DFT results

An ordered monolayer of the carboxylic acid C7H5F9O2 (R-COOH → RCOO* + ½ H2, R = 1H,1H,2H,2H-perfluorohexyl) on clean W(110) (3.54 molecules per nm², 1 per cell) was studied in optB88-vdW on rev-vdW-DF2 geometries (remark: not checked against measurements; a carboxylate has bent over, and binds through its carbon too), where its reaction energy per molecule (from the uncoated surface and the gas, negative if favourable) equals -2.91 eV. Within r2SCAN+rVV10+SOC, Zn substituting for Hf in free-standing monolayer 1T-HfS₂ (remark: such values missed their lab check) is found to have a transition level above valence band (+2/0) of -0.08 eV, a transition level below conduction band (+2/0) of 1.64 eV, a transition level relative to the vacuum level (+2/0) of -6.72 eV, a transition level above valence band (0/-2) of 0.68 eV, a transition level below conduction band (0/-2) of 0.88 eV and a transition level relative to the vacuum level (0/-2) of -5.96 eV. an extra Ni atom in hydrogenated amorphous carbon (a-C:H) with 36% H (mean over cells' lowest sites) was studied in HSE06 on r2SCAN geometries (remark: not checked against measurements; the glass is a bond-switching model), where its transition level above valence band (+1/0) equals 0.63 eV and its transition level above valence band (0/-1) equals 2.95 eV. Within r2SCAN, an O atom (neighbours In at 2.10 Å (which has 5 O), In at 2.13 Å (6 O), In at 2.14 Å (5 O); 2.3 Å from the defect) at interstitial H (charge -1; as H on metal; nearest metals Ga at 1.6 Å, In at 2.3 Å, In at 3.0 Å, Ga at 3.4 Å and In at 3.5 Å) in amorphous In-Ga oxide (In:Ga = 3:1) (remark: such values missed their lab check; a learned potential made the glass; usually not the lowest form at this charge; includes a lasting rearrangement of the glass) is found to have a quadrupole coupling C_Q of ¹⁷O of 4.05 MHz and a field-gradient asymmetry η of 0.32.